Simulation summary

compound, space group, case, method, remark, result
Pt2AuZn3 (110) surface, P4/mmm, 4.0 Å film, DFT-HSE06, -, density of states within about 0.2 eV of the Fermi level 0.326 states/eV per atom
Sc2Cu2Bi, P4/mbm, "neutral Sc-site vacancy, 30-atom cell", r²SCAN+rVV10, -, density of states within about 0.4 eV of the Fermi level 0.578 states/eV per atom
TiMoAl4, I-4m2, "neutral Mo-site vacancy, 48-atom cell, from the pure elements", DFT-PBEsol, doubtful: it relaxed to a cell whose proportions differ from the given one's by over 8%, formation energy 0.40 eV
Sc6IrSb2 (10-10) surface, P-62m, 13.2 Å film, rMS-RPBEl, -, density of states within about 0.2 eV of the Fermi level 1.093 states/eV per atom
CoNi3Cu4, R3m, -, MACE-MPA-0 (machine-learned potential), -, bulk modulus 165 GPa
Y2Sc2BiTe3, Cmmm, -, DFT-PBEsol, -, bulk modulus 66 GPa
HfTa2AlC2, P6_3/mmc, "Ge replacing C, 1 in 16", r²SCAN+SOC, -, density of states within about 0.4 eV of the Fermi level 0.267 states/eV per atom
HfV2O6 (110) surface, C2/m, 9.7 Å film, DFT-HSE06, -, mean distance to the nearest neighbour 1.804 Å; distance between the film's outermost nuclei 8.929 Å; shortest distance between two atoms 1.666 Å